First-principles data

## reaction MoH2Cp2* + H* → MoH2(Cp)* + CpH* on Mo(110)
harmonic transition-state theory on rev-vdW-DF2 results
remark: this method missed its lab check on barriers; the saddle is only one stage's, and another may be higher; the barrier may be far too high, as the path may not begin at the reactant's lowest pose; DFT didn't follow the whole path
log10 of the backward rate constant in s⁻¹ (300 °C, per site at unit coverages): 6.7

## HCHO* → HCO* + H* on Ru(0001) precovered with 2.9 tmm nm⁻², 1.02 nm² cell, tmm: trimethylenemethane
harmonic transition-state theory on optB88-vdW//rev-vdW-DF2 results
remark: the same calculation in rev-vdW-DF2 missed its lab check on clean surfaces' barriers; an adsorbed state may be short-lived
log10 of the backward rate constant in s⁻¹ (300 °C, per site at unit coverages): 9.3